DFT results

Task: estimate the DFT-r2SCAN result for Ir2 Np1 Si2 (space group No. 129) (+1.5% strain applied along the [001] axis) (remark: not the ground state).
Answer: V/N 16.8 Å³ per atom

Task: estimate the SevenNet-0 (machine-learned potential) result for Zr2Mn6B (space group Fm-3m).
Answer: compression modulus 163 GPa

Q: What does DFT (LDA) give for Hf1 S3 Se5 Sn3 (space group No. 156) (ε$_{biax}$ = +2% in the (0001) plane)?
A: The V/N is 23.7 Å³ per atom.

Task: estimate the v2-sregTM result for L12 Pt$_{3}$Al (ε$_{biax}$ = +1% in the (111) plane).
Answer: average DOS within approximately ±0.2 eV of the Fermi level 0.686 states/eV per atom and ⟨v$_{F}$⟩ 3.798 10⁵ m/s

Q: What does DFT (LDA) give for O (space group No. 139) (at 4 GPa, starting from the Fmmm structure) (remark: doubtful: the cell's symmetry or starting geometry may have kept it from a lower structure)?
A: The average DOS within approximately ±0.2 eV of the Fermi level is 0.363 states/eV per atom and the ⟨v$_{F}$⟩ is 5.890 10⁵ m/s.

Q: What does DFT-HSE06 give for La1 N2 O1 Ta1 (space group No. 69) (ε$_{biax}$ = -0.75% in the (001) plane)?
A: The distance from tantalum to the furthest atom in its first coordination sphere is 2.070 Å and the out-of-plane strain normal to (001) is 0.436 %.

Q: What does r²SCAN+D3(BJ) give for C$_{6}$H$_{8}$O$_{4}$ (space group No. 1) (ε$_{biax}$ = +1.2% in the (010) plane) (remark: doubtful)?
A: The electron effective mass is 2.75 m₀.

Q: What does DFT-PBEsol give for Cu1 Hf5 Mn4 (space group No. 123) (-2.4% strain applied along the [110] axis)?
A: The net magnetic moment μ is 0.19 μ_B/atom.

Task: estimate the DFT-PBEsol result for In1 Ni3 S2 Sn1 (space group No. 166) (+1.5% biaxial strain parallel to (0001), zero out-of-plane strain).
Answer: average DOS within approximately ±0.2 eV of the Fermi level 0.519 states/eV per atom, strain energy E$_{s}$ 4.198 meV atom⁻¹ and average of the two in-plane principal stresses (tension taken as positive) 2.741 GPa

Task: estimate the PET-MAD-S 1.6 (machine-learned potential) result for Bi1 In4 Te3 (space group No. 139).
Answer: elastic stiffness coefficient c$_{44}$ 16.15 GPa, ν$_{H}$ 0.309, polycrystalline longitudinal sound velocity 3.199 km/s, shear sound speed (polycrystalline) 1.680 km/s and Debye temperature Θ$_{D}$ from the average sound velocity 179.6 K

Task: estimate the DFT-r2SCAN result for Cd1 Hg6 Pb1 Se8 (space group No. 6).
Answer: optical absorption threshold at 10 per micron 1.706 eV, optical reflectivity at a wavelength of 589 nm 29.27 %, real part of the complex refractive index at 589 nm 3.108, 589 nm extinction coefficient 0.837, real part of the complex refractive index at 193 nm 2.048 and 193 nm extinction coefficient 1.686

Task: estimate the MACE-MPA-0 (machine-learned potential) result for TaNbCo3Al3 (space group P4mm) (-1% biaxial strain in the (001) plane).
Answer: strain energy E$_{s}$ 1.454 meV atom⁻¹ and average of the two in-plane principal stresses (tension taken as positive) -1.738 GPa

Q: What does PBEsol+DMFT give for Ca4 Ni1 Se5 (space group No. 166)?
A: The largest lasting magnetic moment of any d shell in the paramagnetic regime is 1.875 Bohr magnetons and the largest equal-time local magnetic moment of any d shell is 1.915 Bohr magnetons.

Task: estimate the SevenNet-0 (machine-learned potential) result for In1 O6 Sn2 Ta1 (space group No. 225).
Answer: ΔH$_{f}$ -1.74 eV atom⁻¹

Task: estimate the mBEEF result for Al1 Cu1 Ga1 Pt1 (space group No. 216).
Answer: ΔH$_{f}$ -0.61 eV atom⁻¹

Q: What does SevenNet-l3i5 (machine-learned potential) give for B4 Cr1 Mg1 Mn2 (space group No. 47)?
A: The V/N is 8.9 Å³ per atom.

Q: What does DFT-PBEsol give for Co3 Pd2 V1 (space group No. 12) (remark: doubtful)?
A: The average DOS within approximately ±0.2 eV of the Fermi level is 1.129 states/eV per atom, the spin polarization near the Fermi level is -53.92 % and the max. atomic spin moment m$_{s}$ is 1.296 Bohr magnetons.

Q: What does vdW-DF2 give for B6 Bi3 P1 Sb2 (space group No. 156) (+2.4% strain applied along the [1-100] axis)?
A: The strain energy E$_{s}$ is 4.672 meV atom⁻¹ and the σ$_{uniaxial}$ (tensile > 0) is 3.153 GPa.

Task: estimate the MACE-MPA-0 (machine-learned potential) result for In3B2PAs4 (space group Imm2).
Answer: ΔH$_{f}$ 0.10 eV atom⁻¹

Task: estimate the DFT-PBEsol result for Cr2 Ni1 O6 Sn1 (space group No. 146).
Answer: ΔH$_{f}$ -1.63 eV atom⁻¹

Q: What does DFT (LDA) give for Hf4 S6 Se4 Zr1 (space group No. 156) (at 0.5 GPa)?
A: The calculated electronic band gap is 0.43 eV.

Task: estimate the DFT-r2SCAN result for Al5 Co2 Pt2 Rh1 (space group No. 123).
Answer: net magnetic moment μ 0.14 μ_B/atom

Task: estimate the HSE06+BSE result for α-cristobalite GeO$_{2}$ (ε$_{biax}$ = +1.6% in the (100) plane).
Answer: binding energy of the first direct exciton 1.034 eV and refractive index at 589 nm including excitonic effects 1.733
Experimentally, unstrained GeO2 (phase not stated) has a refractive index of 1.708 (at 589 nm, 4-coordinate polymorph).

Task: estimate the DFT-PBEsol result for Na1 O4 Tl1 Zn3 (space group No. 8) (remark: doubtful).
Answer: direction-averaged hole mass m$_{h}$ (harmonic mean) 1.641 m₀